DFT results

HSE06 predicts that AuBa₈N₂ in No. 2 has a DOS within ~0.4 eV of EF of 0.705 states/eV per atom. r²SCAN gives Al₃GaIn₄N₈ in No. 8 a unit cell dimension a of 22.36 Å, a b-axis lattice constant of 3.316 Å and a cell length c of 5.796 Å. mBEEF predicts that W₅Nb₂C₂N₅ in No. 187 has a DOS within ~0.4 eV of EF of 0.336 states/eV per atom. HSE06 predicts that the (010) face of NiHf₂Ge₂ in No. 12 (slab thickness = 3.9 Å) (remark: doubtful: it includes the strain energy of another functional's geometry) has a surface energy σ of 2.03 J m⁻². r²SCAN predicts that the neutral point defect Vac_Cs (next to 4 Au, 6 Cs and 4 I) in Au₂Cs₃I in No. 123 (24-atom host supercell) (remark: doubtful: the result may have an error that comes from the set-up or the analysis) has an average outward displacement of the defect's nearest neighbors of 0.141 Å. HSE06 predicts that the (100) surface of Zn7Al in I4/mmm (5.8 Å film) (remark: doubtful) has a DOS within ~0.2 eV of EF of 0.305 states/eV per atom. HSEsol predicts that a thin film exposing the (110) face of RhIrW₂ (film thickness ~8 Å) has a work function Φ of 4.86 eV. r²SCAN gives Cd substituting for Ga in Ti4GaSiC2 in P-6m2 (1 in 4) a substitution energy E_sub of 1.16 eV. r²SCAN predicts that the (112̄0) face of Zn₂MgP₂ in No. 164 (slab thickness = 3.9 Å) has an E_vac − E_VBM of 5.24 eV. BLYP predicts that SnGe₃ in No. 25 has a DOS within ~0.2 eV of EF of 0.047 states/eV per atom. HSE06 gives the (110) surface of Ti2MoSb in P4/mmm (7.2 Å film) a work function Φ of 4.38 eV. PBEsol gives Ga₃Al₃Cu₂La₂ in No. 5 a heat of formation of -0.56 eV per atom.